{"formula": "NaCl(110) [Fm-3m]/Ge(110) [Fd-3m] heterojunction, lattice match 4", "xc": "r2SCAN+rVV10 with HSE06 band edges", "VBO (NaCl relative to Ge) [eV]": -4.37, "CBO (NaCl relative to Ge) [eV]": 1.65}
{"formula": "P4/mmm MnPt(101) on P42/mnm GeO2(100)", "xc": "r2SCAN+rVV10", "remark": "this method failed a lab check: work of separation", "work of separation (WoS) [J/m^2]": 1.50}